DFT results

[DFT (r2SCAN)] LaAgF4 (space group P4/mmm), (101) surface, 9.9 Å film: ionization potential = 6.2 eV
[hybrid DFT (HSE06)] CaInVF6 (space group P312), Ne_i^{0} defect, 27-atom simulation cell: calculated gap between filled and empty levels = 3.237 eV, net spin moment of the cell = 6 μB, largest spin moment on one atom = 1.633 μB
[DFT (LDA)] Nb3Te2 (space group I4/mmm), sheet, 2 layers: density of states within about 0.2 eV of the Fermi level = 0.498 states/eV per atom
[DFT (r2SCAN)] Ga2Al2NP3 (space group P3m1), (11-20) surface plane, 3.7-Å-thick slab: electron affinity = 3.4 eV
[BEEF-vdW] Si (space group P43212): onset of strong absorption (10 per μm) = 1.889 eV, reflectance at 589 nm = 58.19 %, refractive index at 589 nm = 7.108, extinction coefficient at 589 nm = 1.508, refractive index at 193 nm = 0.806, extinction coefficient at 193 nm = 2.742 [observed: Si (Fd-3m): refractive index 3.45 (300 K)]
[r2SCAN+rVV10+SOC] BaPt2Sb2 (space group C2/m), (110) surface plane, 19.1-Å-thick slab: density of states within about 0.2 eV of the Fermi level = 0.484 states/eV per atom
[hybrid DFT (HSE06)] Mg3Ga (space group P-6m2), neutral Mg interstitial, 48-atom cell, Mg-rich (remark: doubtful: it includes the strain energy of another functional's geometry): formation energy = 0.6 eV
[DFT (r2SCAN)] Ca3PdAl3Ge2 (space group P-62m): bulk modulus = 71 GPa